{"formula": "Al1 As2 B3 N2", "sg": "P3m1", "xc": "GFN1-xTB (tight binding)", "density of states within about 0.2 eV of the Fermi energy [states/eV per atom]": 0.052, "single-crystal elastic constant C11 [GPa]": 127.7, "single-crystal elastic constant C12 [GPa]": 283.9, "single-crystal elastic constant C13 [GPa]": 68.06, "single-crystal elastic constant C33 [GPa]": 422.6, "single-crystal elastic constant C44 [GPa]": 53.38}
{"formula": "Cu1 Hg2 Sn1", "sg": "Fm-3m", "case": "with the lattice vectors of Rh2CuSn", "xc": "DFT-PBE", "density of states within about 0.2 eV of the Fermi energy [states/eV per atom]": 0.423, "mean carrier speed at the Fermi energy [10⁵ m/s]": 11.29, "direction-averaged ωp [eV]": 10.06, "directionally averaged resistivity–mean free path product [10⁻¹⁶ Ω m²]": 6.162}
{"formula": "Hf1 N4 Nb1 Ta2", "sg": "P-6m2", "case": "+2.4% equibiaxial strain in (0001)", "xc": "DFT-PBEsol", "density of states within about 0.2 eV of the Fermi energy [states/eV per atom]": 0.253, "E_strain [meV atom⁻¹]": 26.64, "⟨σ∥⟩ (tension positive) [GPa]": 16.00}
{"formula": "Hf1 Se2 Sn1 Te2", "case": "ultrathin sheet", "xc": "DFT-PBE", "density of states within about 0.2 eV of the Fermi energy [states/eV per atom]": 0.261}
{"formula": "Fe1 La2 O6 Ti1", "sg": "P4/mmm", "case": "external pressure of 3 GPa", "xc": "DFT-PBE", "density of states within about 0.2 eV of the Fermi energy [states/eV per atom]": 0.277, "spin polarization ratio near the Fermi energy [%]": -67.45, "largest atomic spin magnetic moment [μ_B]": 2.952}
{"formula": "Al1 Co1 Mo1 Ti1", "sg": "Pmmm", "case": "+1.5% equibiaxial strain in (010)", "xc": "DFT-PBE", "density of states within about 0.2 eV of the Fermi energy [states/eV per atom]": 1.129, "mean carrier speed at the Fermi energy [10⁵ m/s]": 2.926, "E_strain [meV atom⁻¹]": 5.169, "⟨σ∥⟩ (tension positive) [GPa]": 4.017}
{"formula": "Co2 Mo1 Ta4 W1", "sg": "P4/mmm", "case": "+2.25% equibiaxial strain in (110)", "xc": "DFT-PBE", "density of states within about 0.2 eV of the Fermi energy [states/eV per atom]": 0.615, "spin polarization ratio near the Fermi energy [%]": 52.03, "largest atomic spin magnetic moment [μ_B]": 1.125, "E_strain [meV atom⁻¹]": 17.42, "⟨σ∥⟩ (tension positive) [GPa]": 7.798}
{"formula": "In2AlSb3", "sg": "P-3m1", "xc": "DFT-PBEsol", "density of states within about 0.2 eV of the Fermi energy [states/eV per atom]": 0.578}
{"formula": "Mn1 O6 Pd1 Ti2", "sg": "R3", "xc": "DFT-PBEsol", "remark": "doubtful", "density of states within about 0.2 eV of the Fermi energy [states/eV per atom]": 0.249, "spin polarization ratio near the Fermi energy [%]": 97.32}
{"formula": "C1 Mo1 S1 Zr1", "sg": "P-6m2", "xc": "DFT-PBEsol", "density of states within about 0.2 eV of the Fermi energy [states/eV per atom]": 0.500}
{"formula": "Al1 Ga1 Ni6", "sg": "P4/mmm", "case": "under biaxial strain of +3% in the (001) plane, other dimensions fixed", "xc": "DFT-PBEsol", "density of states within about 0.2 eV of the Fermi energy [states/eV per atom]": 0.951, "spin polarization ratio near the Fermi energy [%]": -45.48, "largest atomic spin magnetic moment [μ_B]": 0.274, "E_strain [meV atom⁻¹]": 23.93, "⟨σ∥⟩ (tension positive) [GPa]": 11.21}
{"formula": "Fe2 O6 Ru1 Sb1", "sg": "R3", "xc": "DFT (LDA)", "density of states within about 0.2 eV of the Fermi energy [states/eV per atom]": 0.638, "spin polarization ratio near the Fermi energy [%]": -41.18, "largest atomic spin magnetic moment [μ_B]": 3.494}
{"formula": "Cd3 Pt3 Sb1 Sn1", "sg": "Pmm2", "case": "with the lattice vectors of Pt3Zn3SnSb", "xc": "DFT-PBE", "density of states within about 0.2 eV of the Fermi energy [states/eV per atom]": 0.302}
{"formula": "Au1 C1 K5 S1", "sg": "R3m", "xc": "DFT-PBE", "density of states within about 0.2 eV of the Fermi energy [states/eV per atom]": 0.849}
{"formula": "B2 Fe1 Ni1", "sg": "Imma", "case": "+3% equibiaxial strain in (001)", "xc": "DFT-PBEsol", "density of states within about 0.2 eV of the Fermi energy [states/eV per atom]": 0.462, "spin polarization ratio near the Fermi energy [%]": -47.78, "largest atomic spin magnetic moment [μ_B]": 0.860, "E_strain [meV atom⁻¹]": 20.95, "⟨σ∥⟩ (tension positive) [GPa]": 13.84}
{"formula": "Ge3 Si1 Sn6", "sg": "R3m", "xc": "DFT-PBE", "density of states within about 0.2 eV of the Fermi energy [states/eV per atom]": 0.150}
{"formula": "C1 Ge3 Si3 Sn1", "sg": "Pmm2", "case": "-3.6% equibiaxial strain in (001)", "xc": "PBEsol+D3(BJ)", "density of states within about 0.2 eV of the Fermi energy [states/eV per atom]": 0.154}
{"formula": "Hf1 Nb3 Ru5 Ti1", "sg": "Pm", "xc": "DFT-PBE", "density of states within about 0.2 eV of the Fermi energy [states/eV per atom]": 0.685}
{"formula": "Ge4 Ru3 Si1", "sg": "P3m1", "case": "-0.75% equibiaxial strain in (0001)", "xc": "DFT-r2SCAN", "density of states within about 0.2 eV of the Fermi energy [states/eV per atom]": 0.697, "E_strain [meV atom⁻¹]": 1.187, "⟨σ∥⟩ (tension positive) [GPa]": -1.275}
{"formula": "FeCoPdNi", "sg": "Pmmm", "case": "-3% uniaxial strain along [100], other dimensions held", "xc": "DFT-PBE", "density of states within about 0.2 eV of the Fermi energy [states/eV per atom]": 0.621, "spin polarization ratio near the Fermi energy [%]": -54.47, "largest atomic spin magnetic moment [μ_B]": 2.841}
{"formula": "Co3 Fe4 Ni1", "sg": "Cmmm", "xc": "DFT-PBE", "density of states within about 0.2 eV of the Fermi energy [states/eV per atom]": 1.002, "spin polarization ratio near the Fermi energy [%]": -71.57, "largest atomic spin magnetic moment [μ_B]": 2.683}
{"formula": "Sn1 Te4 Zr1", "case": "ultrathin sheet", "xc": "DFT (LDA)", "density of states within about 0.2 eV of the Fermi energy [states/eV per atom]": 0.328}
{"formula": "Hf1 Mn1 Si1", "sg": "P63/mmc", "xc": "DFT-PBEsol", "remark": "doubtful", "density of states within about 0.2 eV of the Fermi energy [states/eV per atom]": 1.033}
{"formula": "C2 Ta1 Ti1", "sg": "P4/mmm", "case": "uniaxial strain ε = +1% along [100]", "xc": "DFT-PBEsol", "density of states within about 0.2 eV of the Fermi energy [states/eV per atom]": 0.297, "mean carrier speed at the Fermi energy [10⁵ m/s]": 6.845, "E_strain [meV atom⁻¹]": 1.681, "uniaxial stress (tension positive) [GPa]": 5.003}
{"formula": "delta′-NbN", "sg": "P63/mmc", "case": "uniaxial strain ε = +3% along [0001]", "xc": "DFT-PBE", "density of states within about 0.2 eV of the Fermi energy [states/eV per atom]": 0.192, "mean carrier speed at the Fermi energy [10⁵ m/s]": 4.130, "E_strain [meV atom⁻¹]": 15.93, "uniaxial stress (tension positive) [GPa]": 15.85}
{"formula": "Ni1 Si2 Zr1", "sg": "Pmn21", "case": "-1.6% equibiaxial strain in (001)", "xc": "PBE+rVV10L", "density of states within about 0.2 eV of the Fermi energy [states/eV per atom]": 0.311}
{"formula": "Ba1 Nb1 O6 Sr1 Zr1", "sg": "Pmmm", "case": "with the lattice vectors of BaSrNbTiO6", "xc": "DFT-r2SCAN", "density of states within about 0.2 eV of the Fermi energy [states/eV per atom]": 0.224}
{"formula": "Ag1 Ga1 Pd1 Ti1", "sg": "F-43m", "xc": "DFT-PBE", "density of states within about 0.2 eV of the Fermi energy [states/eV per atom]": 0.573, "mean carrier speed at the Fermi energy [10⁵ m/s]": 3.053}
{"formula": "Nb1 S6 Sr2 Ti1", "sg": "P4/mmm", "xc": "PW91", "remark": "doubtful", "density of states within about 0.2 eV of the Fermi energy [states/eV per atom]": 0.235}
{"formula": "F1 Hg1", "sg": "F-43m", "xc": "DFT (LDA)", "density of states within about 0.2 eV of the Fermi energy [states/eV per atom]": 0.398, "mean carrier speed at the Fermi energy [10⁵ m/s]": 6.091}
{"formula": "Co1 Fe1", "sg": "R-3m", "xc": "DFT (LDA)", "density of states within about 0.2 eV of the Fermi energy [states/eV per atom]": 1.106, "mean carrier speed at the Fermi energy [10⁵ m/s]": 2.912, "spin polarization ratio near the Fermi energy [%]": -70.90, "largest atomic spin magnetic moment [μ_B]": 2.594, "experimental value": "Co1 Fe1 (Pm-3m): ordered moment 2.8 μB (for Fe, ordered alloy, approximate, neutron diffraction and magnetization)"}
{"formula": "TiWC2", "sg": "R-3m", "xc": "DFT-PBEsol", "density of states within about 0.2 eV of the Fermi energy [states/eV per atom]": 0.315, "mean carrier speed at the Fermi energy [10⁵ m/s]": 5.973}